First-principles data

orthorhombic MgPd2As (space group Pnma), (001) surface, t_film = 14.0 Å
functional: PET-MAD-S 1.6 (machine-learned potential)
specific surface energy: 1.02 J/m2

monoclinic Ta4CN (space group C2/m), (010) surface, t_film = 4.6 Å
functional: r2SCAN meta-GGA
work function: 3.62 eV

alpha-stannous sulfide (space group Pnma), substitutional beryllium impurity at the tin site, 1 of 16 replaced
functional: r2SCAN+rVV10
substitution energy: -0.37 eV

BaPdAg2 (space group R-3m)
functional: GGA-PBEsol
remark: without LO-TO splitting
top zone-centre optical mode: 180 cm⁻¹

monoclinic Ta6W (space group C2/m)
functional: GGA-PBEsol
density of states within about 0.4 eV of the Fermi energy: 1.144 states/eV per atom

tetragonal Co3PtAl4 (space group P4/mmm), substitutional germanium impurity at the aluminum site, 1 of 16 replaced
functional: rev-vdW-DF2
remark: doubtful: it includes the strain energy of another functional's geometry
substitution energy: 1.48 eV

tetragonal Fe4Ni5PtCu2 (space group I4/mmm)
functional: GGA-PBEsol
net magnetic moment μ: 1.10 μB/atom

wolframite-type nickel tungsten oxide, substitutional iron impurity at the nickel site, 1 of 4 replaced
functional: HSE06 hybrid DFT
remark: doubtful
calculated largest energy gap near the Fermi level: 1.181 eV
experimental value: undoped NiWO4 (wolframite, P2/c): band gap = 2.97 eV

tetragonal SrRhGa (space group P4/nmm), (100) surface, t_film = 8.7 Å
functional: r2SCAN+SOC
calculated energy gap: 0.00 eV

FeSi2 (space group P4/mmm), (001) surface, 5.1 Å film
functional: PET-MAD-S 1.6 (machine-learned potential)
specific surface energy: 2.00 J/m2

rhombohedral Mn2FeTaO6 (space group R3), substitutional chromium impurity at the manganese site (site 1 of 2), 1 of 8 replaced
functional: SOGGA
calculated largest energy gap near the Fermi level: 0.337 eV
calculated E_LUMO − E_HOMO: 0.000 eV

orthorhombic MgCuO2 (space group Cmme), substitutional lithium impurity at the copper site, 1 of 8 replaced
functional: r2SCAN meta-GGA
substitution energy: -2.57 eV

cubic strontium iron niobate (space group Fm-3m), substitutional nickel impurity at the iron site, 1 of 4 replaced
functional: r2SCAN meta-GGA
remark: not the ground state
lattice parameter along the a axis: 7.923 Å
mean distance between the dopant and its 6 nearest neighbours: 1.997 Å
lattice volume change on a per-atom basis: -1.160 %

Ti6PdSb2 (space group P31m), neutral Ti vacancy (13-fold site), 27-atom cell, from the pure elements
functional: r2SCAN meta-GGA
ΔE_f: 2.24 eV

tetragonal Ti2NbSi2 (space group P4/mbm), substitutional manganese impurity at the titanium site, 1 of 12 replaced
functional: r2SCAN+rVV10
density of states within about 0.4 eV of the Fermi energy: 0.484 states/eV per atom
spin polarization near the Fermi level: 6.38 %
total magnetization of the cell: 2.46 μ_B
maximum local spin moment: 3.184 μ_B

Sr4Ag2Cu2Bi3As (space group Imm2)
functional: GGA-PBEsol
density of states within about 0.4 eV of the Fermi energy: 0.146 states/eV per atom
formation energy referenced to the P-6m2 phases of Sr2AgCuAs2 and Sr2AgCuBi2: 29.98 meV atom⁻¹

Nb2Ir9Rh (space group P4/mmm), Au substituting for Ir (site 2 of 4), 5.56% Au
functional: r2SCAN meta-GGA
density of states within about 0.4 eV of the Fermi energy: 0.783 states/eV per atom

hexagonal UOs2 (space group P6_3/mmc), (10-10) surface, t_film = 9.3 Å
functional: BEEF-vdW
work function: 4.11 eV

trigonal niobium hemicarbide (space group P-3m1)
functional: r2SCAN meta-GGA
density of states within about 0.4 eV of the Fermi energy: 0.397 states/eV per atom

orthorhombic La3FeC3 (space group Cmcm)
functional: GGA-PBEsol
bulk modulus B: 96 GPa

cubic HfTiCr4 (space group F-43m), neutral hafnium on the chromium site, 24-site supercell
functional: MS-PBEl
density of states within about 0.4 eV of the Fermi energy: 0.777 states/eV per atom

tetragonal Mg4RhAg3 (space group P4/mmm)
functional: HSE06 hybrid DFT
calculated energy gap: 0.00 eV

rhombohedral ScNi9In2 (space group R-3m), substitutional niobium impurity at the scandium site, 1 of 4 replaced
functional: GGA-PBEsol
density of states within about 0.4 eV of the Fermi energy: 1.125 states/eV per atom
spin polarization near the Fermi level: -15.99 %
total magnetization of the cell: 7.456 μ_B
maximum local spin moment: 0.265 μ_B

Y3ZnAl2 (space group P-3m1)
functional: GGA-PBEsol
enthalpy of formation: -0.42 eV atom⁻¹

trigonal Ge9Si2C (space group P3m1)
functional: GFN1-xTB (tight binding)
density of states within about 0.4 eV of the Fermi energy: 0.153 states/eV per atom

monoclinic CuCd2GaS4 (space group Cm)
functional: r2SCAN meta-GGA
lattice parameter along the a axis: 14.67 Å
unit-cell edge length b: 3.923 Å
c-axis lattice parameter: 6.801 Å
ρ_calc: 4.617 g/cm3
mean nearest-neighbour distance: 2.348 Å
angle β between the conventional lattice vectors a and c: 116.6 deg

trigonal ZrTi3Zn8 (space group P3m1), substitutional copper impurity at the zinc site (site 1 of 4), 1 of 24 replaced
functional: PBEsol+DMFT
largest long-lived d-shell local moment in the paramagnetic state: 1.006 μ_B
maximum equal-time d-shell moment: 1.932 μ_B

orthorhombic Ag2CrGaF8 (space group Cmmm)
functional: HISS
net magnetic moment μ: 0.25 μB/atom

tetragonal Zr3GeO8 (space group I-42m), substitutional selenium impurity at the germanium site, 1 of 4 replaced
functional: HSE06 hybrid DFT
calculated largest energy gap near the Fermi level: 4.504 eV
calculated E_LUMO − E_HOMO: 4.504 eV

orthorhombic MgNiO2 (space group Pmmm), substitutional nitrogen impurity at the oxygen site (next to 4 Mg and 2 Ni), 1 of 24 replaced
functional: HSE06 hybrid DFT
calculated largest energy gap near the Fermi level: 2.295 eV
calculated E_LUMO − E_HOMO: 1.861 eV
total magnetization of the cell: 1 μ_B
maximum local spin moment: 1.742 μ_B

orthorhombic RuCo2NiRh2Al6 (space group Pmm2)
functional: r2SCAN meta-GGA
mean atomic volume: 12.4 Å³ per atom

ZrTa2 (space group P63/mmc)
functional: HISS
density of states within about 0.4 eV of the Fermi energy: 1.385 states/eV per atom